DFT results

LAK on r2SCAN geometries gives a Ga atom (bonded to 4 O; 3.73 Å from the defect) at interstitial H (charge -1; as a hydroxyl; nearest metals Ga at 2.5 Å, Zn at 2.5 Å, In at 2.7 Å, Zn at 3.0 Å and In at 3.1 Å) in amorphous InGaZnO4 of low density (5.24 g/cm³) (remark: such values missed their lab check; a learned potential made the glass; it may ionize in a larger cell; metals trap two of the electrons, and in HSE06 such forms are almost never as stable as charge +1; includes a lasting rearrangement of the glass) a quadrupole coupling C_Q of ⁷¹Ga of 14.4 MHz. HSE06 on r2SCAN geometries gives a Ga atom (neighbours O at 1.93, 1.97, 1.98, 2.02 and 2.34 Å; H at 1.62 Å; nearest metal Ga at 2.83 Å; 1.62 Å from the defect) at interstitial H (charge -1; as H on metal; nearest metals Ga at 1.6 Å, Ga at 2.2 Å, Ga at 3.2 Å, Ga at 3.3 Å and In at 3.4 Å) in amorphous In-Ga-Zn oxide (In:Ga:Zn = 1:4:1) (remark: such values missed their lab check; a learned potential made the glass; usually not the lowest form at this charge; includes a lasting rearrangement of the glass; the sign means little, as η is near 1) a quadrupole coupling C_Q of ⁷¹Ga of 24.0 MHz and a field-gradient asymmetry η of 0.95. LAK on r2SCAN geometries gives a Ga atom (bonded to 4 O; 3.32 Å from the defect) at interstitial H (charge -1; as H on metal; nearest metals Zn at 1.6 Å, Zn at 1.8 Å, Zn at 2.6 Å, Ga at 2.9 Å and Zn at 3.2 Å) in amorphous Ga-Zn-O with Ga:Zn = 1:5 (remark: such values missed their lab check; a learned potential made the glass; usually not the lowest form at this charge) a quadrupole coupling C_Q of ⁷¹Ga of -12.8 MHz. r²SCAN gives a Ga atom (bonded to 5 O; to 6 O without the defect; 3.67 Å from the defect) at an O vacancy (charge +2; the missing O was bonded to 2 In and 1 Ga; nearest metals Ga at 2.1 Å, In at 2.4 Å, In at 2.7 Å, Ga at 3.0 Å and Ga at 3.4 Å) in amorphous In-Ga oxide (In:Ga = 1:2) (remark: such values missed their lab check; a learned potential made the glass) a quadrupole coupling C_Q of ⁷¹Ga of -22.6 MHz and a field-gradient asymmetry η of 0.21. LAK on r2SCAN geometries predicts that a Ga atom (neighbours O at 1.90, 1.90, 1.92 and 1.98 Å; H at 1.67 Å; nearest metal Ga at 2.74 Å; 1.67 Å from the defect) at an O vacancy holding two H (charge 0; as two H on metals; the missing O was bonded to 4 Ga; nearest metals Ga at 1.8 Å, Ga at 2.1 Å, Ga at 2.2 Å, Ga at 2.3 Å and Ga at 3.2 Å) in amorphous-phase Ga2O3 (remark: such values missed their lab check; a learned potential made the glass) has a quadrupole coupling C_Q of ⁷¹Ga of 12.2 MHz and a field-gradient asymmetry η of 0.51. r²SCAN predicts that a Ga atom (bonded to 5 O; 2.70 Å from the defect) at interstitial H (charge -1; as a hydroxyl; nearest metals Ga at 2.3 Å, In at 2.6 Å, In at 2.7 Å, Ga at 2.7 Å and In at 2.9 Å) in amorphous In-Ga-Zn oxide (In:Ga:Zn = 2:2:1) (remark: such values missed their lab check; a learned potential made the glass; the structure isn't a minimum in HSE06; metals trap two of the electrons, and in HSE06 such forms are almost never as stable as charge +1) has a quadrupole coupling C_Q of ⁷¹Ga of 13.1 MHz and a field-gradient asymmetry η of 0.56. LAK on r2SCAN geometries gives a Ga atom (bonded to 4 O; 3.81 Å from the defect) at an O vacancy (charge +2; the missing O was bonded to 1 In and 2 Ga; nearest metals Ga at 1.9 Å, In at 2.5 Å, Ga at 2.7 Å, In at 3.4 Å and Ga at 3.5 Å) in amorphous In-Ga-O with In:Ga = 1:1 (remark: such values missed their lab check; a learned potential made the glass; includes a lasting rearrangement of the glass) a quadrupole coupling C_Q of ⁷¹Ga of 22.7 MHz. LAK on r2SCAN geometries gives a Ga atom (bonded to 5 O at 1.84 to 1.99 Å) in a-InGaZnO (In:Ga:Zn = 1:3:2) (defect-free, melt-quenched sample 3) (remark: such values missed their lab check; a learned potential made the glass; the sign means little, as η is near 1) a quadrupole coupling C_Q of ⁷¹Ga of -7.0 MHz. r2SCAN with semicore states gives a Ga atom (bonded to 4 O at 1.80 to 1.86 Å) in amorphous In-Ga-Zn oxide (In:Ga:Zn = 1:1:2) (defect-free, quenched sample 5) (remark: such values missed their lab check; a learned potential made the glass) a quadrupole coupling C_Q of ⁷¹Ga of -13.9 MHz. HSE06 on r2SCAN geometries gives a Ga atom (bonded to 5 O; 3.96 Å from the defect) at an O vacancy (charge +2; the missing O was bonded to 2 In and 2 Ga; nearest metals Ga at 2.2 Å, In at 2.3 Å, In at 2.5 Å, Ga at 2.8 Å and Zn at 3.3 Å) in a-InGaZnO (In:Ga:Zn = 4:1:1) (remark: such values missed their lab check; a learned potential made the glass; includes a lasting rearrangement of the glass) a quadrupole coupling C_Q of ⁷¹Ga of -17.6 MHz. r²SCAN predicts that a Ga atom (neighbours O at 1.86, 1.87, 1.89, 2.07 and 2.21 Å; nearest metal Ga at 2.72 Å; 3.47 Å from the defect) at interstitial H (charge +1; as a hydroxyl; nearest metals Ga at 2.3 Å, Ga at 2.6 Å, Ga at 2.6 Å, Ga at 2.7 Å and Ga at 2.9 Å) in amorphous In-Ga-O with In:Ga = 1:5 (remark: such values missed their lab check; a learned potential made the glass) has a quadrupole coupling C_Q of ⁷¹Ga of 24.7 MHz and a field-gradient asymmetry η of 0.75. LAK on r2SCAN geometries gives a Ga atom (bonded to 4 O; 2.08 Å from the defect) at an O vacancy holding one H (charge -1; as H on metal; the missing O was bonded to 1 In, 2 Ga and 1 Zn; nearest metals Zn at 1.5 Å, Ga at 1.8 Å, Ga at 2.1 Å, Zn at 2.6 Å and In at 3.6 Å) in a-InGaZnO (In:Ga:Zn = 2:3:1) (remark: such values missed their lab check; a learned potential made the glass; metals trap two of the electrons, and in HSE06 such forms are almost never as stable as charge +1; the sign means little, as η is near 1) a quadrupole coupling C_Q of ⁷¹Ga of -25.4 MHz. r2SCAN with semicore states predicts that a Ga atom (bonded to 4 O at 1.83 to 1.90 Å) in a-InGaZnO (In:Ga:Zn = 3:1:1) (defect-free, melt-quenched sample 4) (remark: such values missed their lab check; a learned potential made the glass; the sign means little, as η is near 1) has a quadrupole coupling C_Q of ⁷¹Ga of -14.3 MHz. LAK on r2SCAN geometries predicts that a Ga atom (bonded to 4 O at 1.83 to 1.86 Å) in amorphous In-Ga-Zn oxide (In:Ga:Zn = 1:3:6) (defect-free, quenched sample 4) (remark: such values missed their lab check; a learned potential made the glass) has a quadrupole coupling C_Q of ⁷¹Ga of 17.8 MHz. LAK on r2SCAN geometries gives a Ga atom (bonded to 4 O at 1.79 to 1.89 Å) (the lower in coupling of 2 such) in amorphous Ga-Zn oxide (Ga:Zn = 5:1) (defect-free, quenched sample 2) (remark: such values missed their lab check; a learned potential made the glass) a quadrupole coupling C_Q of ⁷¹Ga of 10.9 MHz. LAK on r2SCAN geometries gives a Ga atom (bonded to 4 O; 2.57 Å from the defect) at an O vacancy holding two H (charge +2; as one H on metal and a hydroxyl; the missing O was bonded to 2 Ga and 1 Zn; nearest metals Ga at 1.7 Å, Ga at 2.1 Å, Zn at 2.2 Å, Zn at 3.3 Å and Zn at 3.5 Å) in amorphous Ga-Zn-O with Ga:Zn = 1:1 (remark: such values missed their lab check; a learned potential made the glass) a quadrupole coupling C_Q of ⁷¹Ga of -16.3 MHz.